{"compound": "FePtCdPb", "space_group": "P4mm", "method": "SevenNet-l3i5 (machine-learned potential)", "lowest optical phonon at the zone centre (negative if imaginary) [cm⁻¹]": 71.64}
{"compound": "RbHf2PCl6", "space_group": "P4/mmm", "method": "PET-OMat-S (machine-learned potential)", "lowest optical phonon at the zone centre (negative if imaginary) [cm⁻¹]": 39.34}
{"compound": "AlYPAs", "space_group": "R3m", "method": "PET-OMAD-S (machine-learned potential)", "lowest optical phonon at the zone centre (negative if imaginary) [cm⁻¹]": 46.29}
{"compound": "NbTaNa2O6", "space_group": "P4/m", "method": "DFT (PBE)", "lowest optical phonon at the zone centre (negative if imaginary) [cm⁻¹]": -151.7}
{"compound": "MoAl2", "space_group": "P-3m1", "method": "SevenNet-l3i5 (machine-learned potential)", "lowest optical phonon at the zone centre (negative if imaginary) [cm⁻¹]": 38.16}
{"compound": "GaTlTe2", "space_group": "I4/mcm", "system": "ε_[001] = -3%, uniaxial", "method": "DFT (PBEsol)", "lowest optical phonon at the zone centre (negative if imaginary) [cm⁻¹]": 23.81}
{"compound": "ScLaO3", "space_group": "P3m1", "method": "PET-OMat-S (machine-learned potential)", "lowest optical phonon at the zone centre (negative if imaginary) [cm⁻¹]": 126.0}
{"compound": "Pb2ZrTiO6", "space_group": "Pmm2", "method": "SevenNet-0 (machine-learned potential)", "lowest optical phonon at the zone centre (negative if imaginary) [cm⁻¹]": 44.63}
{"compound": "In3NP2", "space_group": "P3m1", "method": "DFT (PBEsol)", "lowest optical phonon at the zone centre (negative if imaginary) [cm⁻¹]": 44.66}
{"compound": "Mo4S3Se2Te3", "space_group": "Pm", "method": "PET-OMAD-S+D3(BJ) (machine-learned potential)", "lowest optical phonon at the zone centre (negative if imaginary) [cm⁻¹]": 26.42}
{"compound": "Al2SeS", "space_group": "P-6m2", "method": "PET-OMAD-S+D3(BJ) (machine-learned potential)", "lowest optical phonon at the zone centre (negative if imaginary) [cm⁻¹]": -92.03}
{"compound": "ScAsO4", "space_group": "I-4", "system": "same cell size and shape as AlAsO4", "method": "DFT (PBE)", "lowest optical phonon at the zone centre (negative if imaginary) [cm⁻¹]": 113.7}
{"compound": "rutile GeO2", "space_group": "P4_2/mnm", "system": "ε_[110] = -0.75%, uniaxial", "method": "PET-OMat-S (machine-learned potential)", "lowest optical phonon at the zone centre (negative if imaginary) [cm⁻¹]": 114.5}
{"compound": "AlIn2As3", "space_group": "I-4m2", "system": "ε_[110] = -1%, uniaxial", "method": "DFT (PBEsol)", "lowest optical phonon at the zone centre (negative if imaginary) [cm⁻¹]": 43.21}
{"compound": "Al2Ni", "space_group": "Immm", "method": "RPBE", "lowest optical phonon at the zone centre (negative if imaginary) [cm⁻¹]": 206.5}
{"compound": "AlInP2", "space_group": "P-4m2", "system": "(001)-plane biaxial strain: +1.6%", "method": "PET-MAD-S 1.6 (machine-learned potential)", "lowest optical phonon at the zone centre (negative if imaginary) [cm⁻¹]": 107.1}
{"compound": "Al2CS", "space_group": "R3m", "system": "-0.5% uniaxial strain along [1-100]", "method": "DFT (PBE)", "lowest optical phonon at the zone centre (negative if imaginary) [cm⁻¹]": 145.5}
{"compound": "In2Zn2O5", "space_group": "P6_3/mmc", "method": "MACE-MPA-0 (machine-learned potential)", "lowest optical phonon at the zone centre (negative if imaginary) [cm⁻¹]": 34.62}
{"compound": "PbMgSe2", "space_group": "P3m1", "method": "DFT-LDA", "lowest optical phonon at the zone centre (negative if imaginary) [cm⁻¹]": 16.01, "mean electronic relative permittivity": 7.194}
{"compound": "SiGe7", "space_group": "P-43m", "method": "PET-OMAD-S (machine-learned potential)", "lowest optical phonon at the zone centre (negative if imaginary) [cm⁻¹]": 72.54}
{"compound": "brookite TiO2", "space_group": "Pbca", "method": "DFT (PBEsol)", "lowest optical phonon at the zone centre (negative if imaginary) [cm⁻¹]": 122.7, "mean electronic relative permittivity": 7.154, "long-wavelength refractive index (mean over directions)": 2.675, "measured": "refractive index 2.7 (brookite); TiO2 (rutile, P42/mnm): electronic permittivity 7"}
{"compound": "zinc-blende InP", "space_group": "F-43m", "system": "+3% biaxial strain in the (001) plane", "method": "GFN1-xTB (tight binding)", "lowest optical phonon at the zone centre (negative if imaginary) [cm⁻¹]": 316.5}
{"compound": "Ru2CeSi2", "space_group": "I4/mmm", "system": "(001) plane strained biaxially by -1.5%, remaining dimensions unchanged", "method": "SevenNet-0 (machine-learned potential)", "lowest optical phonon at the zone centre (negative if imaginary) [cm⁻¹]": 85.88}
{"compound": "MnCo3Fe4", "space_group": "Cmmm", "method": "MACE-MPA-0 (machine-learned potential)", "lowest optical phonon at the zone centre (negative if imaginary) [cm⁻¹]": 143.6}
{"compound": "SnSiC2", "space_group": "P6_3mc", "method": "PET-OMAD-S+D3(BJ) (machine-learned potential)", "lowest optical phonon at the zone centre (negative if imaginary) [cm⁻¹]": 76.33}
{"compound": "SiGe", "space_group": "Imm2", "method": "DFT (PBE)", "lowest optical phonon at the zone centre (negative if imaginary) [cm⁻¹]": 88.75}
{"compound": "Sn3SSe2", "space_group": "P-3m1", "system": "at 1.5 GPa", "method": "MACE-MPA-0 (machine-learned potential)", "lowest optical phonon at the zone centre (negative if imaginary) [cm⁻¹]": 54.33}
{"compound": "4H-Ge", "system": "shear strain of +2.25% between the [1-100] and [0001] directions", "method": "Tersoff (force field)", "lowest optical phonon at the zone centre (negative if imaginary) [cm⁻¹]": 74.77}
{"compound": "Ga3InSb4", "space_group": "P3m1", "method": "PET-OMat-S (machine-learned potential)", "lowest optical phonon at the zone centre (negative if imaginary) [cm⁻¹]": 28.96}
{"compound": "CdO", "space_group": "P4_2/mnm", "method": "DFT (PBEsol)", "lowest optical phonon at the zone centre (negative if imaginary) [cm⁻¹]": 24.52}
{"compound": "InCu2ScO4", "space_group": "P2/m", "method": "MACE-MPA-0 (machine-learned potential)", "lowest optical phonon at the zone centre (negative if imaginary) [cm⁻¹]": 69.01}
{"compound": "AlIn2N3", "space_group": "Imm2", "system": "ε_[001] = -3.6%, uniaxial", "method": "SevenNet-l3i5+D3(BJ) (machine-learned potential)", "lowest optical phonon at the zone centre (negative if imaginary) [cm⁻¹]": 111.8}